[HSE06 on r2SCAN geometries] non-crystalline In-Zn oxide of metal composition In:Zn = 5:1, In atom (with a share of the trapped electrons; neighbours O at 2.16, 2.16, 2.19 and 2.33 Å; nearest metal In at 2.93 Å; 1.87 Å from the defect) at an O vacancy (charge 0; the missing O was bonded to 3 In; nearest metals In at 1.5 Å, In at 1.9 Å, In at 2.7 Å, In at 2.8 Å and Zn at 2.9 Å) (remark: such values missed their lab check, which had only other elements; a learned potential made the glass): quadrupole coupling constant C_Q of ¹¹⁵In = -187 MHz, EFG tensor asymmetry = 0.66
[DFT-r2SCAN] non-crystalline In-Ga oxide of metal composition In:Ga = 2:1, In atom (bonded to 5 O; 3.74 Å from the defect) at an O vacancy holding one H (charge +1; as H on metal; the missing O was bonded to 2 In and 2 Ga; nearest metals Ga at 1.8 Å, In at 2.2 Å, Ga at 2.3 Å, In at 2.4 Å and Ga at 3.4 Å) (remark: such values missed their lab check, which had only other elements; a learned potential made the glass; the structure isn't a minimum in HSE06): quadrupole coupling constant C_Q of ¹¹⁵In = 139 MHz, EFG tensor asymmetry = 0.42
[LAK on r2SCAN geometries] amorphous In2O3 (a-In2O3), In atom (bonded to 4 O at 2.00 to 2.12 Å), defect-free, melt-quenched sample 7 (remark: such values missed their lab check, which had only other elements; a learned potential made the glass): quadrupole coupling constant C_Q of ¹¹⁵In = -199 MHz
[LAK on r2SCAN geometries] amorphous In-Zn oxide (In:Zn = 2:1), In atom (bonded to 5 O at 2.10 to 2.16 Å), defect-free, quenched sample 4 (remark: such values missed their lab check, which had only other elements; a learned potential made the glass): quadrupole coupling constant C_Q of ¹¹⁵In = 142 MHz
[LAK on r2SCAN geometries] amorphous indium gallium zinc oxide with an atomic ratio of In:Ga:Zn = 2:3:1, In atom (neighbours O at 2.07, 2.12, 2.20 and 2.23 Å; H at 1.78 Å; nearest metal Ga at 3.02 Å; 1.78 Å from the defect) at an O vacancy with one H 2.6 Å away (charge -1; as H on metal; the missing O was bonded to 3 In; the metals nearest to the vacant site are In at 1.5 Å, In at 2.0 Å, In at 2.3 Å, Ga at 3.1 Å and Zn at 3.2 Å) (remark: such values missed their lab check, which had only other elements; a learned potential made the glass; metals trap two of the electrons, and in HSE06 such forms are almost never as stable as charge +1): quadrupole coupling constant C_Q of ¹¹⁵In = -338 MHz, EFG tensor asymmetry = 0.46